Crystal	Space group	System	Method	Result	measured
YCu4Si2 (111)	Cmmm	-	r2SCAN meta-GGA	electron work function 4.14 eV	-
CuInTe2 (copper indium telluride)	I-42d	-	DD-r²SCANH with spin-orbit coupling	calculated band gap 0.72 eV	band gap = 0.97 eV (chalcopyrite, single crystal, 1.1e+17 carriers per cm³, 300 K, n-type, annealed in In, optical absorption)
orthorhombic perovskite SrNbO3 (010)	-	-	r2SCAN meta-GGA	surface energy σ 1.31 J/m^2	-
V2B (211)	I4/mcm	-	r2SCAN meta-GGA	electron work function 4.55 eV	-
GaTe (gallium telluride)	R-3m	-	HSE06+D3	net spin moment 0.00 μ_B/atom	-
tetragonal thallium monosulfide	I4/mcm	-	r²SCAN+rVV10	ΔHf -0.33 eV per atom	formation enthalpy = -52.72 kJ/mol (298 K)
Sc3MgRu2	P4/mmm	-	r2SCAN meta-GGA	density 5.29 g cm⁻³; energy relative to the most stable decomposition products -7 meV/atom; energy of cohesion 4.89 eV per atom; DOS at the Fermi level 0.60 per eV per atom	-
HgNO3 (mercurous nitrate)	P2_1	-	rev-vdW-DF2	ΔHf -0.38 eV per atom	-
TlSc(SO4)2	P-3m1	(0001) surface	r²SCAN+rVV10	surface energy σ 0.29 J/m^2	-
In3Se2	R-3m	-	G0W0 from r²SCAN	reduction in band dispersion at EF by G₀W₀ corrections to r²SCAN -3 %; width of the occupied bands in r²SCAN-based single-shot GW 7.90 eV; quasiparticle renormalization factor Z at EF from G₀W₀ on top of r²SCAN 0.735	-
MnSc4Se7	Cm	-	r2SCAN meta-GGA	volume 22.0 Å³ per atom	-
Ge3SbTe6	P2_1/m	-	r²SCAN+rVV10	volume 29.5 Å³ per atom	-